Simulation summary

HfZrCu2Ga2 (P-3m1), 1 + 1 superlattice | r2SCAN | enthalpy of formation -0.5 eV atom⁻¹